[transition-state theory with Eckart tunneling on ωB97M-V//ωB97X-D3(BJ)] gas-phase reaction Si(CH3)3(NHSi(CH3)3) + Si(OH)3(Si(OH)3) → Si(CH3)3(Si(OH)3) + Si(CH3)3(NHSi(OH)3), second reactant: a molecular model of an oxygen vacancy, which is an Si-Si bond; surface modeled: silica (remark: not checked against measurements): high-pressure-limit log₁₀(reaction efficiency per collision) at 100 °C = -24.6, high-pressure-limit log₁₀(reaction efficiency per collision) at 200 °C = -21.4, high-pressure-limit log₁₀(reaction efficiency per collision) at 300 °C = -19.4, high-pressure-limit log₁₀(reaction efficiency per collision) at 400 °C = -17.9
[HISS] monoclinic HfO₂, bromine substituting for oxygen (BrO), O site with 3 Hf ligands, mean bond length 2.08 Å, net spin moment 1 μB when the charge is 0 and 0 μB when it is -1 (remark: the host also self-traps holes; such values missed their lab check): vertical optical emission energy, defect to valence band, charge -1 before capture = 5.55 eV
[harmonic transition-state theory on RPBE//rev-vdW-DF2] the reaction CH2C* → CH2* + C* on Al-terminated θ-CuAl2(001): log10 of the forward rate coefficient in s⁻¹ at 200 °C = -5.1, log10 of the forward rate coefficient in s⁻¹ at 300 °C = -2.0, log10 of the forward rate coefficient in s⁻¹ at 400 °C = 0.3, log₁₀(k_−1/s⁻¹), reverse step, per site with θ = 1 for each reacting adsorbate, T = 300 °C = -3.7
[r2SCAN+rVV10//rev-vdW-DF2] the reaction CHC* → C2* + H* on Si-terminated TiSi(210) (axes b < c < a) (remark: the same calculation in rev-vdW-DF2 missed its lab check): activation energy (E_a) relative to the adsorbed reactant state = 1.20 eV
[rev-vdW-DF2 on r2SCAN+rVV10 geometries] single Sb atom on freestanding 1H-phase MoS₂ monolayer with both S atoms removed from each of two neighbouring columns (remark: the same calculation in r2SCAN+rVV10 missed its lab check): E_bind at the most favourable binding site, free-atom reference, positive when bound = 3.39 eV, transition-state energy for penetration relative to the free atom = -0.59 eV, energy of the lowest-energy site referenced to the adatom on the pristine sheet = -2.90 eV, E_TS for penetration vs. adatom on the pristine sheet = -0.10 eV
[RPBE] a single C adatom on Pd(111) (remark: the same calculation in r2SCAN+rVV10 missed its lab check on barriers; the program warned about an electronic state; the slab's magnetism may be an artefact): surface migration energy by the hopping mechanism, easiest direction = 0.601 eV
[r2SCAN + Boltzmann transport] rhombohedral Ni₃Mg₂P (R3̄m, rhombohedral) (remark: this method missed its lab check): ρ_ph along the a axis at 373 K = 33.3 micro-ohm cm, electrical resistivity due to phonon scattering at 373 K, current along c = 12.2 micro-ohm cm, direction-averaged phonon-limited resistivity at 373 K = 21.1 micro-ohm cm
[PBE0-D3(BJ)//ωB97X-D3(BJ)] gas-phase reaction SiCl3(CH2CH2CH3) + Si(OH)(CH3)(OSiH3)2 → Si(CH3)(OSiH3)2(OSiCl2(CH2CH2CH3)) + HCl, second reactant: a molecular model of a silanol beside a methyl; surface modeled: a low-k organosilicate (remark: not checked against measurements; part of the path wasn't followed, so the barrier may be higher): enthalpy barrier at 298 K with respect to the free reactants on the singlet potential energy surface = 40.4 kJ mol⁻¹
[r²SCAN] O interstitial in amorphous In-Ga-Zn-O (In:Ga:Zn = 1:3:6), charge -2, as an oxide ion, with O bonded to Ga at 1.82 Å, Ga at 2.04 Å, In at 2.15 Å (remark: a learned potential made the glass): highest harmonic LVM wavenumber of the defect in a rigid host = 666 1/cm, Bader effective charge of that O = -1.32 e
[scalar-relativistic ωB97M-V] Co–Hf pair (neutral atoms, isolated), lowest electronic state found, relative to the separated-atom limit (remark: not checked against measurements; lacks spin-orbit coupling, which matters here): energy relative to the separated atoms at R = 1.6 Å = 2.384 eV, energy relative to the separated atoms at R = 1.8 Å = -0.329 eV, energy relative to the separated atoms at R = 2 Å = -0.596 eV
[a collision-limit estimate on CCSD(T)//PBE0-D3(BJ)] gas-phase reaction SiMe3(NH2) → SiMe3 + NH2 (remark: not checked against measurements): log10 k_∞ (s⁻¹), upper bound, 200 °C = -31.7, log10 k_∞ (s⁻¹), upper bound, 300 °C = -23.0, log10 k_∞ (s⁻¹), upper bound, 400 °C = -17.0
[HISS] zinc-blende GaAs (F-43m), Ti on Ga's site, net spin 0 μB at charge +1 and 1 μB at charge 0 (remark: such values missed their lab check): luminescence band width at 0 K for capture of an electron by the defect with charge +1 = 0.15 eV
[collision-limit rate theory on PBE0-D3(BJ)//ωB97X-D3(BJ)] bimolecular gas-phase exchange NbF₅ + Zn(C₂H₅)₂ → Nb(C₂H₅)F₄ + Zn(C₂H₅)F (remark: not checked against measurements; no saddle was found, and the real rate may be far lower): upper bound on log10 k_HPL at 100 °C (k in cm³/molecule/s) = -13.6, upper bound on log10 k_HPL at 200 °C (k in cm³/molecule/s) = -12.6, upper bound on log10 k_HPL at 300 °C (k in cm³/molecule/s) = -11.9, upper bound on log10 k_HPL at 400 °C (k in cm³/molecule/s) = -11.5
[r2SCAN ΔSCF on r2SCAN+rVV10 geometries] bare Cu(111), C atom (bonded to 2 H, C and Al; one of 2 alike) of intact adsorbed AlEt3, coverage 1.14 per nm² (remark: not checked against measurements): core-level C 1s binding-energy shift (relative to C bonded to 2 H, C and Al in gaseous AlEt3, after adding the adsorbate-free surface's work function) = -1.49 eV, initial-state part of the C 1s shift (relative to C bonded to 2 H, C and Al in gaseous AlEt3, after adding the adsorbate-free surface's work function) = 0.72 eV, final-state (screening) part of the C 1s shift (relative to C bonded to 2 H, C and Al in gaseous AlEt3, after adding the adsorbate-free surface's work function) = -2.21 eV
[transition-state theory on ωB97M-V//r2SCAN+rVV10] amorphous Si₃N₄, surface groups: 4.3 NH₂/nm² + 4.3 NH/nm², reaction [C5H7O2]* + MoO2Cl2 → Cl* + [C5H7O2]MoO2Cl at a full inhibitor layer of acetylacetone (enol) (bound by Hacac + NH2* → C5H7O2* + NH3; 3.4 per nm²), less one molecule per cell,, 10 Pa gas pressure, 1.16 nm² cell (remark: not checked against measurements; its edge-sharing tetrahedra may be unusually reactive; one patch of a glass that a learned potential made; the slab has a lower form; with estimated vibrations): lg(k/s⁻¹) for the reaction starting from the adsorbed state, 400 °C = -7.5
[CCSD(T)//ωB97X-D3(BJ)] gas-phase ion-pair formation e⁻ + RhMeCl2 → RhCl2⁻ + CH3⁺ + e⁻ (remark: not checked against measurements; a ground state's spin is unsure): thermochemical reaction threshold ΔE(0 K) = 8.48 eV
[transition-state theory on optB88-vdW//r2SCAN+rVV10] amorphous WO3 with 4.1 OH per nm² (a model of tungsten's native oxide), reaction O-H* + HfCp2Cl2 → O-Hf(C5H5)Cl2* + CpH (HfCp2Cl2 = dichlorobis(cyclopentadienyl)hafnium), 1.46 nm² cell, gas at 10 Pa (remark: r2SCAN+rVV10 missed its lab check on sticking probabilities; a lower path may exist; one patch of a glass that a learned potential made; with estimated vibrations): lg(k/s⁻¹) for the reaction starting from the adsorbed state, 250 °C = 0.4
[RPBE on rescaled r2SCAN geometries] cubic Rh (Fm3̄m, cubic), Br bound to a monovacancy, vacancy creation plus Br insertion beside 12 Rh, HBr dissociating to supply Br and give off H₂ (remark: not checked against measurements): solution energy E_sol excluding zero-point energy = 3.57 eV, dissolution energy with r2SCAN zero-point correction = 3.56 eV
[HSE] zinc-blende GaP (F-43m), Ge on P's site (remark: a charge may not be stable; not checked against measurements): (+/0) thermodynamic transition level above the valence band edge = 0.10 eV, (+/0) thermodynamic transition level below the conduction band edge = 2.16 eV [expt.: GaP (F-43m): defect level below the conduction band = 201.5 meV, or 0.2015 eV (for Ge, donor), defect level below the conduction band = 0.204 eV (for Ge, donor)]
[ωB97M-V//ωB97X-D3(BJ)] the gas-phase dissociative ionization e⁻ + AlF2Br → AlFBr + F⁺ + 2 e⁻ (remark: not checked against measurements): thermochemical reaction threshold ΔE(0 K) = 24.02 eV
[r2SCAN-D4//PBE0-D3(BJ)] the gas-phase reaction SnMeF3 → SnMeF2 + F: DH_298 (bond dissociation enthalpy) = 468.6 kJ mol⁻¹
[harmonic transition-state theory on RPBE//rev-vdW-DF2] SiClF* dissociation to SiCl* and F* on C54-phase TiSi₂(131) with mixed Si/Ti termination (indexed with a < b < c): log10 of the forward rate coefficient in s⁻¹ at 200 °C = 11.3, log10 of the forward rate coefficient in s⁻¹ at 300 °C = 11.6, log10 of the forward rate coefficient in s⁻¹ at 400 °C = 11.8, log₁₀(k_−1/s⁻¹), reverse step, per site with θ = 1 for each reacting adsorbate, T = 300 °C = 6.7
[transition-state theory on optB88-vdW//r2SCAN+rVV10 (no better than guessing on published processes)] bare Mo(110) versus amorphous SiO2 with 4.1 F per nm², initial uptake of Mo(CO)6 with no inhibitor, under 10 Pa of precursor (remark: r2SCAN+rVV10 missed its lab check on sticking probabilities; first steps on ideal surfaces, not a film's selectivity; one patch of a glass that a learned potential made; the slab has a lower form; this approach missed its lab check on selectivity; uptake on Mo(110) may be too high; uptake on fluorinated SiO2 may be too low): log10 of the uptake rate on Mo(110) over that on fluorinated SiO2 (150 °C) = 12.9, log10 of the uptake rate on Mo(110) over that on fluorinated SiO2 (250 °C) = 10.9, log10 of the uptake rate on Mo(110) over that on fluorinated SiO2 (350 °C) = 9.6
[ωB97X-D3(BJ)] the transition state of the gas-phase addition WO2Cl2 + CH4 → W(CH3O)(OH)Cl2, singlet path: absolute frequency of the imaginary mode = 704 1/cm, internuclear distance R(W–C) of the additional bond between the two reactant fragments = 3.24 Å, bond order (Mayer) of the additional W···C bonding interaction between the reactants = 0.29, q_Hirshfeld (first reactant fragment) = -0.15 e
[r²SCAN] hexagonal La₂O₃ (P3̄m1, trigonal), sodium in an interstitial position (Naᵢ), in the most stable geometry along its diffusion pathway (remark: not checked against measurements): relaxation volume in charge state +1 with the Fermi level at the valence band maximum = 6.7 Å3, relaxation volume (charge state +1, electron reservoir at the CBM) = 7.0 Å3
[harmonic transition-state theory on optB88-vdW//rev-vdW-DF2] the reaction Al(CH3CH(CH2)CH3)* + H* → Al* + CH3CH(CH3)CH3* on Al-terminated Al3Ti(110) (remark: the same calculation in rev-vdW-DF2 missed its lab check on barriers): log10 of the forward reaction rate per site in s⁻¹ at unit coverages and 200 °C = -5.8, log10 of the forward reaction rate per site in s⁻¹ at unit coverages and 300 °C = -2.5, log10 of the forward reaction rate per site in s⁻¹ at unit coverages and 400 °C = -0.1, log₁₀(k_−1/s⁻¹), reverse step, per site with θ = 1 for each reacting adsorbate, T = 300 °C = -3.2
[HSE] 4H-SiC (P6₃mc, hexagonal), phosphorus substituting for carbon neighboring oxygen substituting for carbon (PC–OC), energetically preferred configuration in each charge state (remark: the pair may not be bound; not checked against measurements): relaxation volume in charge state +3 with the Fermi level at the valence band maximum = 11.3 Å3, relaxation volume (charge state +3, electron reservoir at the CBM) = 12.4 Å3, strain derivative of the defect formation energy, dE_f/dε, for biaxial tension in the (001) plane, q = +3, E_F at the VBM = -442 meV/%, rate of change of the formation energy with uniaxial-stress tensile strain along [100], q = +3, Fermi energy at the valence band edge, lowest value over orientations = -191 meV/%, max. dE_f/dε over orientations (uniaxial stress ∥ [100], tensile ε > 0, q = +3, E_F = E_VBM) = -142 meV/%
[LAK on r2SCAN geometries] amorphous InGaZnO₄ quenched at 3 K/ps, O atom (bonded to 2 In and 1 Ga; to 2 In, 1 Ga and 1 Zn without the defect; 2.77 Å from the defect) at an O vacancy (charge +2; the missing O was bonded to 3 In; nearest metals In at 1.9 Å, In at 2.3 Å, In at 2.3 Å, Ga at 3.0 Å and Ga at 3.5 Å) (remark: such values missed their lab check; a learned potential made the glass): C_Q (e²qQ/h) of ¹⁷O = 3.61 MHz
[rev-vdW-DF2] SiCl₃F on the Mo/Si-terminated (110) surface of tetragonal MoSi₂: ΔZPE of adsorption = -0.02 eV, adsorbate net charge from Bader charge analysis = -0.91 e, adsorbate-induced work function change, one adsorbate per 1.25 nm² = 0.63 eV, largest harmonic frequency of the adsorbed species = 830 1/cm
[HSE06 on r2SCAN geometries] amorphous phase of In-Ga-Zn-O with 1:1:2 cation stoichiometry, Ga atom (bonded to 4 O at 1.83 to 1.89 Å) (the lower in coupling of 2 such), pristine, quenched model 4 (remark: such values missed their lab check; a learned potential made the glass): nuclear quadrupole coupling constant C_Q of ⁷¹Ga = -14.0 MHz
[HSE] interstitial O near the interface of HfO2/SiO2 on Si(001), 1.1 Å into the amorphous SiO2 from interface 1, the upper (001) face of Si against SiO2, bonded to 2 Si at charge 0, bonded to 2 Si at charge -2, Fermi level at the VBM of Si, against O2 molecules (remark: one site in one model; the defect moves or rebonds away from this site; not converged with the cell's size; its depth differs with its charge; not checked against measurements): E_f (q = -2) = -1.73 eV
[r2SCAN + transition-state theory] interstitial hydrogen in amorphous gallium zinc oxide (Ga:Zn = 5:1), sample #3, 174 atoms (remark: a learned potential made the glass; not checked against measurements): D_H/D_D at 100 °C = 2.3, D_H/D_D at 200 °C = 2.1, D_H/D_D at 300 °C = 1.9, D_H/D_D at 400 °C = 1.7